Computed values

At the r2SCAN with HSE06's shift level, a-Sn14Ge28Se58 (remark: a learned potential made the glass) shows a refractive index (1550 nm) of 3.004.